Simulation summary

* 4H-SiC (P63mc), Si on C's site next to interstitial H, 4H polytype, charge -1, Cs symmetry, local vibrational mode: the highest of 3, mainly a stretch of Si-H: DFT (r2SCAN) share of the mode's kinetic energy (on the defect's H) 0.98, angle of the motion from the c axis (for the defect's H) 72 degrees
* H-passivated Si(110), reaction SiHCl3(g) + H* → SiHCl2* + HCl(g) (exchange with a surface group; the two bonds swap partners) at a surface Si atom, surface cell area 1.25 nm²: r²SCAN+rVV10 length of the new Si-Si bond in the product 2.36 Å
* bare Ru(0001) versus 4H-SiC(0001), with one H on each top Si atom, initial uptake of bis(cyclopentadienyl)ruthenium with no inhibitor, gas-phase precursor at a pressure of 10 Pa: transition-state theory on r²SCAN+rVV10 (no better than guessing on published processes) (remark: this method missed its lab check on sticking probabilities; first steps on ideal surfaces, not a film's selectivity; this approach missed its lab check on selectivity; uptake on H-terminated SiC may be too high; uptake on Ru(0001) may be too high) log10 of the uptake rate on Ru(0001) over that on H-terminated SiC (150 °C) 36.0, log10 of the uptake rate on Ru(0001) over that on H-terminated SiC (250 °C) 29.8, log10 of the uptake rate on Ru(0001) over that on H-terminated SiC (350 °C) 25.5
* t-phase Hf0.5Zr0.5O2 (P42/nmc) with 9.38% Be (cation-site basis) and 4.69% compensating O vacancies (O-site basis), relaxed lattice parameters and positions (zero stress), one Zr15Hf14Be3O61 SQS, no configurational averaging: r²SCAN+rVV10 effective coordination number of O 3.0, mean bond length of O 2.062 Å